DFT results

crystal  space group  theory  remark  formation energy [eV/atom]
NbMoS₂Se₂  P6̄m2  r²SCAN+rVV10  -  -1.03
CuNbO₃  R3̄  HSE  doubtful: two programs disagree under PBEsol  -2.03
BaAu₂SnS₄  I222  r²SCAN  -  -0.90
MgZn₂Se₃  P4̄m2  r²SCAN+D3(BJ)  -  -1.03
Hf₂Ge  I4/mcm  OFR2  -  -0.69
PbMgCd₂TeSSe₂  P1  GGA-PBEsol  -  -0.60
Sc₂Hf₂BiSb  I4mm  PET-OMat-S (machine-learned potential)  -  -0.50
ZrMoN₂  Pmmn  GGA-PBEsol  -  -1.12
Si₃GeS₈  I4̄2m  LDA  -  -0.65
CdTaN2  I41/amd  r²SCAN  -  -0.24
LuSc₃C₂Cl₄  Pm  LAK  doubtful: it includes the strain energy of another functional's geometry  -1.82
WSiO₄  I4₁md  HSE  -  -2.12